Simulation summary

When a defect pair of a Nb substitutional on Hf and a Sr substitutional on Hf in monoclinic HfO₂ (charge -2, spin 1/2, about C1 symmetry, nucleus: Nb with 7 O at 1.93 to 2.32 Å, part of the defect and with the most spin) is calculated with DD-PBE0 on HSE06 geometries, the net unpaired spin inside the atomic Voronoi polyhedron is 0.751 electrons.